Crystal  Theory  Minimum adsorbate–surface C–Ru distance [Å]  Minimum adsorbate–surface O–Ru distance [Å]  Longest carbon-hydrogen bond length in the adsorbate [Å]  max. C-C bond length (adsorbate) [Å]  Carbon–oxygen bond length in the adsorbate [Å]
CH2CHCHCO adsorbed on Ru(0001)  rev-vdW-DF2  2.07  2.07  1.10  1.46  1.31